FeCoNi, (001) slab, about 11 Å thick (on the ordered crystal's own axes), with Cu for the outermost Fe by r²SCAN → computed band gap 0.00 eV
Zr3NbC4 (space group Cmmm), Mn substituting for Zr (site 1 of 2), 1 in 12 by r²SCAN → substitution energy 3.90 eV
orthorhombic SrCaZnP2 (space group #36), (100) facet, 8.2 Å film by rev-vdW-DF2 → ionization potential 3.91 eV
Cd2In2O5 (space group R3m), (11-20) surface, 5.3 Å film by vdW-DF2 → electron affinity 5.39 eV